DFT results

With GGA-PBEsol, we obtain for CoFe3Nb2 in P63/mmc a formation energy per atom of -0.20 eV per atom.
Calculations on AsSc5Se4 in Immm with r²SCAN yield a formation energy per atom of -1.81 eV per atom.
Calculations on Ca2Ni3 in P-3m1 with AM05 yield a formation energy per atom of -0.09 eV per atom.
With HSE, we obtain for Cd2In3VZn in C2/m a formation energy per atom of 0.14 eV per atom.
With PET-OMat-S (machine-learned potential), we obtain for Al3CoCu2LiScZr in Pm a formation energy per atom of -0.35 eV per atom.
With LDA, we obtain for AlB4Cr3 in Pmmm (remark: doubtful: it includes the strain energy of another functional's geometry) a formation energy per atom of -0.49 eV per atom.
Calculations on Cr3MnO8 in Cm with r²SCAN yield a formation energy per atom of -2.02 eV per atom.
With GGA-PBEsol, we obtain for BiInSe6Zn3 in R3 a formation energy per atom of -0.49 eV per atom.